[HISS] O-site N in amorphous In-Zn mixed oxide ([In]:[Zn] = 1:5), O site, d(O–Zn) = 1.96, 1.98, 2.00 Å and d(O–In) = 2.23 Å in the defect-free cell (remark: a learned potential made the glass; not checked against measurements, and a related check on crystals missed; a single hole may be bound too weakly; one site in one model): effective correlation energy U = 0.54 eV
[r²SCAN] oxygen vacancy near the a-ZrO2/a-Al2O3 interface, d = 0.5 Å from interface 2 into a-Al2O3, first shell 2 Al / 1 Zr (remark: one site in one model; a nearby site is lower; a lower state of another sort isn't counted; a lower structure may be missing; the same calculation in HSE06 missed its lab check): defect effective U parameter centered on charge state +1 = 0.21 eV
[r²SCAN] interstitial H near the interface of amorphous Al2O3 on β-Ga2O3(-201), 5.3 Å inside a-Al2O3 from interface 1, coordinated by 1 O (q = +1) or 2 Al (q = -1) (remark: one site in one model; the same calculation in HSE06 missed its lab check): defect effective U parameter centered on charge state 0 = -3.85 eV
[HISS] an N vacancy near the interface of pseudomorphic Al0.25Ga0.75N on GaN(0001), 3.5 Å into the Al0.25Ga0.75N from interface 1, the Ga face, (0001), of GaN against Al0.25Ga0.75N, at a site bonded to 1 Al + 3 Ga (remark: one site in one model; the same calculation in HSE06 missed its lab check): defect effective U parameter centered on charge state +2 = -0.19 eV, defect effective U parameter centered on charge state +1 = 2.80 eV, defect effective U parameter centered on charge state 0 = 0.16 eV
[HSE] O-site N in amorphous In-Ga mixed oxide ([In]:[Ga] = 1:1), parent site O, CN = 3: Ga (1.83 Å), In (2.09 Å), In (2.10 Å) (remark: a learned potential made the glass; not checked against measurements, and a related check on crystals missed; a single hole may be bound too weakly; one site in one model; includes a lasting rearrangement of the glass): effective correlation energy U = 1.51 eV
[HSE] O_i in a-In-Ga-Zn-O (In:Ga:Zn = 3:1:1), site whose q = 0 relaxed structure is a peroxide, cation distances 2.23 Å (In) and 2.26 Å (In) for one O, 2.08 Å (In) and 2.14 Å (Ga) for the other (remark: a learned potential made the glass; not checked against measurements, and a related check on crystals missed; a single hole may be bound too weakly; one site in one model): effective correlation energy U = -1.07 eV
[TASK] an O vacancy near the interface of amorphous Al2O3 on amorphous InGaZn4O7, 3.9 Å into the amorphous Al2O3 from interface 2, at a site bonded to 4 Al (remark: one site in one model; a nearby site is lower; a lower state of another sort isn't counted; a lower structure may be missing; the same calculation in HSE06 missed its lab check): defect effective U parameter centered on charge state +1 = -0.43 eV
[HSE] a C dangling bond (backed by three Si) near the interface of nitrided SiO2 on 4H-SiC(11-20), 0.8 Å into the 4H-SiC from interface 1 (remark: one site in one model; this method failed its lab check): defect effective U parameter centered on charge state 0 = 2.01 eV
[DD-PBE0] N on O's site in amorphous In-Ga-Zn oxide (In:Ga:Zn = 1:1:4), at an O site originally bonded to Ga at 1.84 Å, Ga at 1.88 Å, Zn at 2.02 Å, Zn at 2.25 Å (remark: a learned potential made the glass; not checked against measurements, and a related check on crystals missed; a single hole may be bound too weakly; one site in one model; includes a lasting rearrangement of the glass): effective correlation energy U = -0.60 eV
[HSE] interstitial H near the interface of SiO2 on Si(001) (model 2), 0.1 Å into the Si from interface 2, bonded to 2 Si at charge +1, bonded to 1 Si at charge -1 (remark: one site in one model; this method missed its lab check): defect effective U parameter centered on charge state 0 = 0.55 eV
[r²SCAN] N on O's site in amorphous In-Ga-Zn oxide (In:Ga:Zn = 1:1:2), at an O site originally bonded to Zn at 1.97 Å, In at 2.12 Å, In at 2.17 Å, In at 2.30 Å (remark: a learned potential made the glass; not checked against measurements, and a related check on crystals missed; a single hole may be bound too weakly; one site in one model): effective correlation energy U = 0.12 eV
[TASK] Si monovacancy near the interface between Si3N4 and Si(001), Δz = 9.3 Å into Si from interface 2, site with coordination 4 (all Si) (remark: one site in one model; a nearby site is lower; a lower state of another sort isn't counted; the same calculation in HSE06 missed its lab check): defect effective U parameter centered on charge state +1 = 0.03 eV